Calculated properties

We ran r2SCAN+rVV10 on the clean monoclinic ZrO$_{2}$($\bar{1}$11) surface after O-to-S exchange at 6.8 sites per nm² (1.33 nm² cell) (remark: from a provisional projection) and found that its mean S-Zr ICOHP for added S bonded to 3 Zr is -3.62 eV and its average covalent bond order ICOBI between S and Zr for newly added S bonded to 3 Zr is 0.67.